Computed values

crystal & case & theory & remark & harm. freq. [cm^-1] \\
\hline
Q³ α-cristobalite SiO$_2$(101) surface (4.9 SiOH nm⁻²) & band of the antisymmetric Mo-Cl stretch of Cl bonded to Mo (one mode per cell) at the reacting site before the step O-MoCl4* + H2S → O-MoCl3(SH)* + HCl (earlier: MoCl5 binds at O-H and loses Cl as HCl), 1.6 nm² supercell & PBEsol & such values missed their lab check in r2SCAN+rVV10 & 434 \\